Within optB88-vdW, a neutral Se vacancy (next to 3 Ta) in TaTiSe4 (P-6m2) (24-atom cell) is found to have a mean density of states in a window of roughly ±0.4 eV centred on E$_F$ of 0.445 states/eV per atom.

Within DFT (PBEsol), neutral interstitial copper in CuSi$_2$P$_3$ (P3m1, #156) (supercell of 24 atoms) is found to have a mean density of states in a window of roughly ±0.4 eV centred on E$_F$ of 0.353 states/eV per atom.

Within DFT (PBE), PbGe$_7$ (P3m1, #156) is found to have a mean density of states in a window of roughly ±0.4 eV centred on E$_F$ of 0.144 states/eV per atom.

Within DFT (r2SCAN), MnFe$_2$Pd$_2$Ni$_7$ (Pm, #6) is found to have a mean density of states in a window of roughly ±0.4 eV centred on E$_F$ of 0.564 states/eV per atom, a DOS spin polarization near E$_F$ of -48.28 % and a largest single-site spin moment (m$_{max}$) of 3.796 Bohr magnetons.

A nitrogen-on-carbon substitution in rocksalt HfC (sublattice concentration 1/16) was studied in DFT (PBE), where its mean density of states in a window of roughly ±0.4 eV centred on E$_F$ equals 0.141 states/eV per atom.

Cd$_3$Ag$_3$In$_2$ (Fmmm, #69) was studied in DFT (PBEsol), where its mean density of states in a window of roughly ±0.4 eV centred on E$_F$ equals 0.318 states/eV per atom and its mixing energy relative to Ag$_3$In and Cd$_3$In in the Pm$\bar{3}$m structure equals 12.37 meV atom⁻¹.

Within DFT (PBEsol), MoO$_2$ (Fd$\bar{3}$m, #227) is found to have a mean density of states in a window of roughly ±0.4 eV centred on E$_F$ of 0.611 states/eV per atom.

An oxygen-on-nitrogen substitution (next to 2 Nb and 4 Zr) in ZrNbN$_2$ (Pmma, #51) (O doping level: 6.25%) was studied in WC, where its mean density of states in a window of roughly ±0.4 eV centred on E$_F$ equals 0.383 states/eV per atom.

A neutral gallium vacancy in Ti$_2$GaAl (Cmmm, #65) (in-plane biaxial strain of +0.75%, (100)-oriented ({100} in the tetragonal setting), supercell size 32 atoms) was studied in DFT (PBEsol), where its mean density of states in a window of roughly ±0.4 eV centred on E$_F$ equals 0.869 states/eV per atom.

A niobium-on-zirconium substitution in ZrVN$_2$ (P$\bar{3}$m1, #164) (biaxially strained by -4.5% in the ordered crystal's own (0001) plane, 1 out of 9) was studied in DFT (PBEsol), where its mean density of states in a window of roughly ±0.4 eV centred on E$_F$ equals 0.518 states/eV per atom.

Within r2SCAN+SOC, a tungsten-on-tantalum substitution in Ta$_4$BC (P4/mcc, #124) (sublattice concentration 1/16) (remark: doubtful: the cells may differ in a second way, such as a distortion that only some of them made, so their differences needn't come from the stated change) is found to have a mean density of states in a window of roughly ±0.4 eV centred on E$_F$ of 0.406 states/eV per atom.

A gallium-on-germanium substitution in GeSb$_2$Te$_4$ (R$\bar{3}$m, #166) (sublattice concentration 1/4) was studied in DFT (PBEsol), where its mean density of states in a window of roughly ±0.4 eV centred on E$_F$ equals 0.469 states/eV per atom.

Within AM05, a neutral magnesium vacancy in MgAg$_2$ (C2/m, #12) (supercell of 36 atoms) is found to have a mean density of states in a window of roughly ±0.4 eV centred on E$_F$ of 0.318 states/eV per atom.

Within r2SCAN+SOC, a niobium-on-titanium substitution (site 3 of 3) in HfTi$_3$C$_2$N$_2$ (Pm, #6) (sublattice concentration 1/12) is found to have a mean density of states in a window of roughly ±0.4 eV centred on E$_F$ of 0.308 states/eV per atom.

Within RPBE, Cu2Al3 (P-3m1) is found to have a mean density of states in a window of roughly ±0.4 eV centred on E$_F$ of 0.292 states/eV per atom.

Nb substituting for Ti (site 1 of 2) in ScTi3N4 (R-3m) (16.7% Nb) was studied in AM05, where its mean density of states in a window of roughly ±0.4 eV centred on E$_F$ equals 0.344 states/eV per atom.

VNbC$_2$ (P$\bar{6}$m2, #187) was studied in DFT (PBEsol), where its mean density of states in a window of roughly ±0.4 eV centred on E$_F$ equals 0.792 states/eV per atom, its DOS spin polarization near E$_F$ equals 1.41 % and its largest single-site spin moment (m$_{max}$) equals 0.236 Bohr magnetons.

Ni substituting for Pt (site 2 of 3) in Pt3PdSi4 (Pm) (1 in 12) was studied in DFT (PBEsol), where its mean density of states in a window of roughly ±0.4 eV centred on E$_F$ equals 0.266 states/eV per atom.

Within DFT (PBEsol), an antimony-on-silicon substitution in MnP-type PtSi (Sb doping level: 25%) is found to have a mean density of states in a window of roughly ±0.4 eV centred on E$_F$ of 0.308 states/eV per atom.

Mg$_5$Al$_3$ (Amm2, #38) was studied in DFT (PBE), where its mean density of states in a window of roughly ±0.4 eV centred on E$_F$ equals 0.420 states/eV per atom.

Sc$_3$CuAu$_2$Si$_3$ (Amm2, #38) was studied in DFT (r2SCAN), where its mean density of states in a window of roughly ±0.4 eV centred on E$_F$ equals 0.218 states/eV per atom.

Within DFT (PBEsol), a palladium-on-nickel substitution (8-fold site) in CaCu5-type LaNi$_5$ (sublattice concentration 1/30) is found to have a mean density of states in a window of roughly ±0.4 eV centred on E$_F$ of 1.073 states/eV per atom, a DOS spin polarization near E$_F$ of -27.62 %, a total spin magnetic moment of the cell of 7.616 Bohr magnetons and a largest single-site spin moment (m$_{max}$) of 0.351 Bohr magnetons.

Within DFT (LDA), a tin substitutional in rhombohedral Sb (R$\bar{3}$m, #166) (sublattice concentration 1/32) (remark: doubtful) is found to have a mean density of states in a window of roughly ±0.4 eV centred on E$_F$ of 0.186 states/eV per atom.

Within PBE+D3(BJ), Pt2SSe2Te (P3m1) is found to have a mean density of states in a window of roughly ±0.4 eV centred on E$_F$ of 0.298 states/eV per atom.